Computed values

W in Im-3m, cubic, off-center O on W's site | r²SCAN | defect relaxation volume (216-site supercell) -3.3 Å^3 | nearest defect atom–W distance 2.05 Å | O defect-atom offset from the site center, Δr 1.28 Å | Bader charge of the O defect atom -1.24 e
reaction SiN(CH3)2* → N(CH3)2* + Si* on Si/Ti-terminated C54-TiSi2(131) (axes a < b < c) | rev-vdW-DF2 (remark: this method missed its lab check) | energy barrier for the surface reaction from the adsorbed initial state 0.33 eV
Ag at the Σ7 (21-30)[0001] symmetric tilt grain boundary in hcp Ru, substituting for Ru, 3.28 solute atoms per nm² | LAK + Landauer transport (remark: the same calculation in r2SCAN missed its lab check on pure metals' clean boundaries; may not be converged) | Δγ_GB (specific resistance change from the clean GB) 0.235 fΩ m² | RA 0.814 fΩ m² | mean probability of electron backscattering at the interface 54.4 % | Landauer conductance per unit area 0.6685 ×10¹⁵ S/m²
TiN(001)/a-Al2O3/TiN(001) MIM structure with 5.2 added oxygen atoms per nm², Al atom (bonded to 4 O at 1.72 to 1.92 Å; 2.7 Å from the defect's centre; 5.3 Å into the amorphous Al2O3 from the electrode's outer plane) at an O vacancy (3.8 Å into the amorphous Al2O3 from the electrode's outer plane) in a stack | LAK ΔSCF on r2SCAN geometries (remark: atoms' shifts narrowly missed their lab check; one small model of the interface; the stack has a lower, rebuilt form; the frozen core made Al's shifts 12% off in test molecules) | change in the same atom's Al 2p binding energy on introducing the defect 0.62 eV
the aqueous reaction Si(CH3)3(OSiF3) + H2O → Si(OH)(CH3)3 + SiF3(OH), undissociated molecules at 1 mol/L in pure water, no explicit solvent | PBE0-D3(BJ)/SMD//B3LYP-D4 (remark: checked against only a few measurements) | free energy of reaction ΔG_r (T = 25 °C) 13.1 kJ/mol
Cl on S's site beside Cl on S's site in the same plane in free-standing monolayer 2H-WS2 | rev-vdW-DF2 (remark: such values missed their lab check) | (+/2+) level relative to the valence band maximum 0.12 eV | (+/2+) level's depth below the conduction band minimum 1.75 eV | absolute (+2/+1) transition level (vacuum level = 0) -5.81 eV | (0/+) level relative to the valence band maximum 0.93 eV | (0/+) level's depth below the conduction band minimum 0.93 eV | absolute (+1/0) transition level (vacuum level = 0) -5.00 eV
free pair of neutral palladium and cadmium atoms, lowest electronic state located, positive if the negative end points away from Cd | scalar-relativistic r2SCAN | dipole moment at R = 0.8 Å 0.28 D | dipole moment at R = 0.9 Å -0.45 D | dipole moment at R = 1 Å -0.85 D | dipole moment at R = 1.1 Å -1.20 D | dipole moment at R = 1.2 Å -0.61 D | dipole moment at R = 1.3 Å 0.01 D
hydroxylated m-ZrO2(-111) slab carrying 4.5 bridging OH per nm², reaction MoO2Cl2 → MoO2Cl* + Cl*, 10 Pa gas pressure, 1.33 nm² cell | transition-state theory on optB88-vdW//r2SCAN+rVV10 (remark: r2SCAN+rVV10 missed its lab check on sticking probabilities; includes a rearrangement of the surface; other bonds change too; the product can fall back, so it assumes a further step that takes 1 s; with estimated vibrations) | base-10 logarithm of the per-site net rate in s⁻¹ at 150 °C, assuming no competing reactions -0.6 | base-10 logarithm of the per-site net rate in s⁻¹ at 250 °C, assuming no competing reactions -0.5 | base-10 logarithm of the per-site net rate in s⁻¹ at 350 °C, assuming no competing reactions -0.5 | base-10 logarithm of the per-site net rate in s⁻¹ at 450 °C, assuming no competing reactions -0.5
adsorbate-free Cu(111), Cl atom (in Cl3MoO; bonded to Mo, and to 2 Cu of the surface) of the adsorbed product of the step MoOCl4 → MoOCl3* + Cl*, adsorbed at a surface density of 1.14 × 10¹⁴ per cm² | r2SCAN+rVV10 (remark: may be in another magnetic state; the product may have lower forms) | r(Cl-Mo) 2.50 Å | d_min(Cl_ads–Cu_surf) 2.41 Å | maximum bond length r_max(Cl–Cu_surf) 2.58 Å | Δz above the uppermost heavy atom of the adsorbate-free surface 2.2 Å
amorphous In-Ga-Zn oxide (In:Ga:Zn = 1:2:1), Ga atom (bonded to 4 O; 3.69 Å from the defect) at an O vacancy holding one H (charge +1; as H on metal; the missing O was bonded to 1 In, 1 Ga and 1 Zn; nearest metals Ga at 1.7 Å, Zn at 1.9 Å, In at 2.9 Å, Zn at 3.5 Å and Ga at 3.5 Å) | r²SCAN (remark: not checked against measurements; a learned potential made the glass; includes a lasting rearrangement of the glass; without the cell's charged background, about 0.2 eV higher per unit of positive charge; with the core hole its sign may differ) | ΔE_B(Ga 1s, initial state) with respect to the pristine-film Ga average -0.02 eV | initial-state Ga 1s core-level binding energy shift relative to the same atom in the defect-free structure -0.07 eV
ion-pair production in the gas phase (e + RuS2 → RuS⁺ + S⁻ + e) | CCSD(T)//ωB97X-D3(BJ) (remark: not checked against measurements; some of this molecule's thresholds have a large triples correction; a ground state's spin is unsure) | 0 K thermochemical threshold energy 10.11 eV
amorphous InGaZnO4 quenched at 270 K/ps, O atom (neighbours Ga at 1.83 Å (which has 4 O), Zn at 1.96 Å (4 O), In at 2.13 Å (6 O)), quenched structure 1, no defects, broadening of 1 eV, energy axis shifted so the ZnO peak matches experiment | r2SCAN with a full core hole (remark: such values missed their lab check; a learned potential made the glass) | O K-edge onset energy (σ = 0.25 Mb) 532.20 eV | intensity-weighted mean energy of the O K-edge absorption (528–548 eV) 538.28 eV | E_peak (O K-edge XAS, peak 1 of 3) 534.1 eV | energy of the 2nd of 3 maxima in the oxygen K-edge X-ray absorption spectrum 536.8 eV | E_peak (O K-edge absorption, peak 3 of 3) 538.4 eV